DFT results

compound & system & theory & remark & E(relaxed slab) + E(departed species at rest) − E(initial slab) − E(free projectile) [eV] \\
\hline
hydrogen-terminated silicon (111) surface with one H on each topmost atom & one impact of a neutral 25 eV Ar atom, normal incidence, aimed 0.1 Å from the highest Si atom, on a line passing 0.10 Å from an H 1.5 Å above the top and 0.10 Å from an Si at the top, slab at 0 K & r2SCAN & not checked against measurements; one trajectory, not a mean & 9.24 \\